Calculated properties

Task: estimate the the RPA on a second structure type (on r²SCAN's orbitals) result for AgHgSe₂ [#166] (type: chalcopyrite).
Answer: relative energy of the chalcopyrite polymorph in the random-phase approximation 50 meV/atom and absolute RPA energy difference relative to the chalcopyrite structure 50 meV/atom